At the r2SCAN level, YIrAsO (space group P4/nmm) shows a resistivity times mean free path along worst axis of 428 ×10⁻¹⁶ Ω m².
According to r2SCAN+rVV10, AsTe$_{2}$ (space group C2/m) has a resistivity times mean free path along worst axis of 37.3 ×10⁻¹⁶ Ω m².
At the r2SCAN level, Mg$_{4}$NiIr (space group P4/mmm) shows a resistivity times mean free path along worst axis of 17.0 ×10⁻¹⁶ Ω m².
At the r2SCAN level, Hf$_{2}$V$_{3}$Si$_{4}$ (space group P2$_{1}$/c) shows a resistivity times mean free path along worst axis of 23.1 ×10⁻¹⁶ Ω m².
According to r2SCAN, Ca$_{3}$Ga$_{4}$Al$_{4}$ (space group Immm) has a resistivity times mean free path along worst axis of 44.1 ×10⁻¹⁶ Ω m².
According to r2SCAN, ZrPd$_{12}$In$_{3}$ (space group P4/mmm) has a resistivity times mean free path along worst axis of 33.9 ×10⁻¹⁶ Ω m².
At the r2SCAN level, SrCa2RhIn (space group P4/mmm) shows a resistivity times mean free path along worst axis of 32.2 ×10⁻¹⁶ Ω m² and a spin polarisation of current of -11 %.
At the r2SCAN level, Ir3Zn5 (space group Cmmm) shows a resistivity times mean free path along worst axis of 17.0 ×10⁻¹⁶ Ω m².
According to r2SCAN, Y$_{2}$Ag$_{3}$SnS$_{6}$ (space group C2/m) has a resistivity times mean free path along worst axis of 120 ×10⁻¹⁶ Ω m².
According to r2SCAN, Y$_{6}$Rh$_{2}$In (space group Immm) has a resistivity times mean free path along worst axis of 61.2 ×10⁻¹⁶ Ω m².
At the r2SCAN+rVV10 level, La$_{6}$GeSb$_{5}$ (space group C2/m) shows a resistivity times mean free path along worst axis of 34.9 ×10⁻¹⁶ Ω m².
At the r2SCAN level, Pd$_{2}$Pt$_{9}$Au (space group P4/mmm) shows a resistivity times mean free path along worst axis of 6.47 ×10⁻¹⁶ Ω m² and a spin polarisation of current of 6 %.